Computed values

PbZrO3 (Amm2), +1.6% biaxial strain in the (001) plane
functional: r2SCAN
remark: doubtful
strain energy per atom: 5.972 meV per atom